DFT results

| Crystal | Space group | System | Method | Theoretical band-gap energy [eV] |
|---|---|---|---|---|
| Ge3Se4O2 | #1 | +1.2% isotropic strain within the (010) plane | DFT-HSE06 | 2.20 |
| ordered Rb0.5Cs0.5ZnP | #164 | - | DD-PBE0+SOC | 1.39 |
| L12 CrPd3 | - | - | DFT-HSE06 | 0.00 |
| LiYTe2 | R3m | - | HSE06+D3(BJ) | 2.20 |
| Ag2ScInS4 | I-4 | +2.4% shear strain between [001] and [100] | AM05 | 1.54 |
| Sr6Al4As5P3 | P1 | - | HISS | 2.15 |
| Mg2CdNi3Zn2 | Immm | on the lattice of Mg2CdPd3Zn2 | DFT-HSE06 | 0.00 |
| ordered MgS0.2Se0.2Te0.6 | #160 | -1.6% uniaxial strain parallel to [0001] | DFT-HSE06 | 2.61 |
| Cd2SO | #26 | - | B3LYP | 1.69 |
| delafossite CuInO2 | #166 | +0.5% uniaxial strain parallel to [0001] | DFT-PBEsol | 0.37 |
| ScSnTe | P4/nmm | +1% biaxial strain in the (001) plane, other dimensions held | DFT (LDA) | 0.00 |
| Co2HfSi2 | I4/mmm | at 6 GPa | DFT (LDA) | 0.00 |
| VOCl2Br | #12 | cell parameters taken from TaOCl2Br | GW (G₀W₀@r2SCAN) | 2.31 |
| Ba2BN2I | #166 | - | SG4 | 2.42 |
| ordered Ba0.2Ca0.8Te | #12 | -4.5% isotropic strain within the (001) plane | DFT (LDA) | 0.90 |
| B3As2Sb | P3m1 | -2.25% biaxial strain in the (10-10) plane, other dimensions held | DFT (LDA) | 0.47 |